At the r2SCAN with spin-orbit coupling level, SrPb2 in Pnma, no. 62 shows a signed inversion gap at the r2SCAN level (positive if normal, negative if inverted) of 0.50 eV. At the r²SCAN level, MgAl2S4 (magnesium thioaluminate) in I-43d, no. 220 shows a calculated density of 1.79 g/cc and a crystal binding energy relative to isolated atoms of 4.22 eV atom⁻¹. According to r2SCAN+rVV10, Sr9Mg4AgBi9 in Pmc2_1, no. 26 has a calculated density of 6.14 g/cc, an energy above the convex hull of competing phases of 5 meV per atom and a crystal binding energy relative to isolated atoms of 3.14 eV atom⁻¹. At the r²SCAN level, ScMo3C3 in Pm-3m, no. 221 shows a bulk elastic modulus of 284 GPa. According to DD-r2SCANH with spin-orbit coupling, LiInSeS in F-43m, no. 216 has a minimum direct energy gap less the fundamental gap with the dielectric-dependent hybrid DD-r²SCANH of 0.00 eV. At the G0W0 from r2SCAN (with r2SCAN's spin-orbit coupling added) level, zinc silicate-II shows a calculated min. direct gap (G0W0, incl. SOC) of 5.73 eV and a calculated Eg,dir − Eg (G0W0+SOC) of 0.12 eV. According to HSE06 with spin-orbit coupling, LiBiHgAl2Te3 in Pmm2, no. 25 has a HSE06 spin splitting at the conduction band minimum of 38 meV, a HSE06 k-linear spin-splitting coefficient at the CBM of 2.65 eV Å, a relative weight of the Rashba component in the HSE06 conduction-band-edge spin texture of 16 %, a proportion of conduction band edge spin polarization along one axis, HSE06 hybrid functional of 86 %, a HSE06 overall share of conduction-band-edge spins along a single axis of 81 % and a valley splitting at the valence band maximum (HSE06) of 0.000 meV. According to HSE06, PrVO4 in I41/a has a κph at room temperature along the most thermally conductive direction, from the BTE at the HSE06 level of 6.23 W/mK.